Task: estimate the HSE06 ΔSCF result for a Ga atom (bonded to 3 N at 1.87 to 1.89 Å; 0.0 Å from the defect's centre; 1.0 Å into the GaN from the interface) at a Ga dangling bond (backed by three N) (charge +1; 1.0 Å into the GaN from the interface) in a stack of GaN(1-100)–SiO2 interface structure (remark: atoms' shifts narrowly missed their lab check; one small model of the interface).
Answer: Ga 2p binding energy shift with respect to the same atom without the defect 2.09 eV

Q: What does LAK ΔSCF on r2SCAN geometries give for a Ga atom (with a share of the trapped electrons; neighbours O at 1.94, 1.94 and 1.96 Å; nearest metal Zn at 2.41 Å; 3.87 Å from the defect) at interstitial H (charge -1; as a hydroxyl; nearest metals Zn at 2.4 Å, Ga at 2.5 Å, Ga at 2.6 Å, Zn at 2.6 Å and Ga at 2.9 Å) in amorphous oxide of Ga and Zn in the atomic ratio 1:1 (remark: not checked against measurements; a learned potential made the glass; metals trap two of the electrons; without the cell's charged background, about 0.2 eV higher per unit of positive charge)?
A: The Ga 2p core-level binding energy shift relative to the Ga average in the defect-free film is -0.32 eV.

Task: estimate the HSE06 ΔSCF on r2SCAN geometries result for a Ga atom (neighbours O at 1.82, 1.85 and 1.86 Å; H at 1.63 Å; nearest metal Ga at 3.10 Å; 1.63 Å from the defect) at an O vacancy holding two H (charge 0; as two H on metals; the missing O was bonded to 2 In and 2 Ga; nearest metals Ga at 2.0 Å, Ga at 2.0 Å, In at 2.6 Å, In at 2.6 Å and Ga at 3.5 Å) in amorphous oxide of In and Ga in the atomic ratio 2:1 (remark: not checked against measurements; a learned potential made the glass).
Answer: Ga 2p core-level binding energy shift relative to the Ga average in the defect-free film 0.42 eV

Q: What does PBEsol ΔSCF on r2SCAN geometries give for a Ca substitutional on Ga complexed with a Cl substitutional on O (CaGa–ClO) in β-gallium oxide (space group #12) (charge 0, on the Ga site with 6 O at 1.94 to 2.07 Å and the O site with 3 Ga at 1.84 to 1.94 Å, atom: Ga with 3 O at 1.80 to 1.82 Å and 1 Cl at 2.24 Å, 2.2 Å from the defect) (remark: such values missed their lab check, which had only other elements)?
A: The Ga 2p BE shift referenced to the same crystallographic site in the pristine host is 0.64 eV and the Ga 2p core-level binding energy shift relative to the average over Ga sites in the perfect crystal is 0.70 eV.

Q: What does HSE06 ΔSCF on r2SCAN geometries give for a Ga atom (with a share of the trapped electrons; neighbours O at 1.86, 1.90 and 1.98 Å; nearest metal Ga at 2.48 Å; 3.52 Å from the defect) at interstitial H (charge -1; as a hydroxyl; nearest metals Ga at 2.4 Å, Ga at 2.5 Å, In at 2.6 Å, Ga at 3.0 Å and Ga at 3.1 Å) in amorphous In-Ga oxide (In:Ga = 1:5) (remark: not checked against measurements; a learned potential made the glass; metals trap two of the electrons, and in HSE06 such forms are almost never as stable as charge +1; without the cell's charged background, about 0.2 eV higher per unit of positive charge)?
A: The Ga 2p core-level binding energy shift relative to the Ga average in the defect-free film is -0.48 eV.